* MgZn₂O₃ (magnesium zinc oxide) [Imm2]: r2SCAN meta-GGA formation energy from the elements -2.0 eV/atom
* HgV₂O₆ (mercury vanadium oxide) [C2/m]: r²SCAN+D4 formation energy from the elements -2.1 eV/atom
* NbP₅Si₂Zr [R3m]: r²SCAN+D4 formation energy from the elements -0.6 eV/atom
* TbScSe₂ (terbium scandium selenide) [C2/m]: r2SCAN meta-GGA formation energy from the elements -1.9 eV/atom
* Fe₂BeAs₂ (iron beryllium arsenide) [P2₁/m]: r2SCAN meta-GGA formation energy from the elements 0.0 eV/atom
* Ba₂Mn₂O₁₃PSi₂Ti [P-1]: r²SCAN+U formation energy from the elements -3.0 eV/atom
* Hf-Rh-Ir compound HfRhIr₂ [P4/mmm]: r2SCAN meta-GGA formation energy from the elements -0.8 eV/atom
* CSi [P4₂/mnm]: r2SCAN meta-GGA formation energy from the elements -0.2 eV/atom; vs observed: CSi (phase not stated): formation enthalpy = -65.3 kJ/mol (298 K)
* La₄Sc₃AlO₁₂ (lanthanum scandium aluminum oxide) [P-1]: r2SCAN meta-GGA formation energy from the elements -3.8 eV/atom
* Zr₂Be₂C₃ (zirconium beryllium carbide) [R-3m]: r2SCAN meta-GGA formation energy from the elements -0.6 eV/atom
* AgAuGa₂Te₄ (silver gold gallium telluride) [I-4]: r2SCAN meta-GGA formation energy from the elements -0.3 eV/atom
* Rb-Na-Bi compound RbNa₂Bi [Fm-3m]: r²SCAN+rVV10 formation energy from the elements -0.5 eV/atom
* ZnMoN₂ (zinc molybdenum nitride) [P6₃mc]: r2SCAN meta-GGA formation energy from the elements -0.4 eV/atom
* orthorhombic perovskite CeMnO₃: r2SCAN meta-GGA formation energy from the elements -3.0 eV/atom
* HNOSn [R3m]: HSE06+D3 formation energy from the elements -0.7 eV/atom
* YCCl [C2/m]: r2SCAN meta-GGA formation energy from the elements -1.5 eV/atom
* Nb₃MoO₈ (niobium molybdenum oxide) [Cm]: r²SCAN+U formation energy from the elements -2.7 eV/atom
* Sc₃Ga₄O₁₀ (scandium gallium oxide) [R-3m]: r2SCAN meta-GGA formation energy from the elements -2.7 eV/atom
* Sm12Ni27Sb20 [Pmm2]: r²SCAN+rVV10 formation energy from the elements -0.7 eV/atom
* Ti-Ir-Be compound TiIrBe₂ [Fm-3m]: r2SCAN meta-GGA formation energy from the elements -0.6 eV/atom
* Y2InSi2 [P4/mbm]: revTPSS formation energy from the elements -0.8 eV/atom
* ordered BeTe₀.₅Se₀.₅ [P-4m2]: HSE06 hybrid DFT formation energy from the elements -0.7 eV/atom
* LiInO₂ (lithium indium oxide) [R-3m]: HSE06 hybrid DFT formation energy from the elements -1.7 eV/atom
* As₄CdGa₂Si [I-42m]: r²SCAN+rVV10 formation energy from the elements -0.3 eV/atom